Simulation summary

When Al$_{5}$Mn$_{2}$Hf in #139 is calculated with DFT-r2SCAN, the nearest-neighbour Mn–Al distance is 2.57 angstrom and the nearest-neighbour Hf–Al distance is 2.80 angstrom.
When AlRhRuMn in #216 is calculated with DFT-r2SCAN, the nearest-neighbour Mn–Rh distance is 2.59 angstrom, the nearest-neighbour Mn–Ru distance is 2.59 angstrom and the nearest-neighbour Ru–Al distance is 2.59 angstrom.
We ran DFT-r2SCAN on Zn$_{4}$Pt$_{15}$Mn in #123 and found that its formation energy from the elements is -0.4 eV/atom.
When Cu$_{3}$Ba$_{2}$LiSb$_{4}$ in #115 is calculated with DFT-r2SCAN, the Ba-5d N(E$_{F}$) per eV per Ba atom is 0.19, the Cu-3d N(E$_{F}$) per eV per Cu atom is 0.19, the Sb-5s N(E$_{F}$) per eV per Sb atom is 0.030 and the Sb-5p N(E$_{F}$) per eV per Sb atom is 0.56.
When SnSc$_{2}$Se$_{4}$ in #227 is calculated with r2SCAN+rVV10, the nearest-neighbour Sc–Se distance is 2.72 angstrom and the nearest-neighbour Sn–Se distance is 2.78 angstrom.
When In$_{3}$Au$_{4}$Ba$_{2}$Ge in #115 is calculated with DFT-r2SCAN, the Ba-5d N(E$_{F}$) per eV per Ba atom is 0.70, the Au-5d N(E$_{F}$) per eV per Au atom is 0.11, the In-5s N(E$_{F}$) per eV per In atom is 0.075, the In-5p N(E$_{F}$) per eV per In atom is 0.80, the Ge-4s N(E$_{F}$) per eV per Ge atom is 0.053 and the Ge-4p N(E$_{F}$) per eV per Ge atom is 0.48.
We ran DFT-r2SCAN on RhAgSe$_{2}$ in #166 and found that its electron eff. mass (ab plane) is 0.27 m_e and its electron m* (∥ c) is 0.23 m_e.
We ran DFT-r2SCAN on SnPd$_{4}$Sr$_{2}$Si$_{3}$ in #115 and found that its interband contribution to ε$_{2}$ at 3 eV is 3.8 and its interband contribution to ε$_{2}$ at 5 eV is 6.9.